First-principles data

monoclinic Nb₂ZnPb₃O₉ in Cm | r2SCAN | electronic dielectric permittivity ε_el (r2SCAN meta-GGA): 5.91